Calculated properties

[MS1] Th2CuAgAs2O2 [P-4m2]: mean density of states in a window of roughly ±0.4 eV centred on E_F = 0.038 states/eV per atom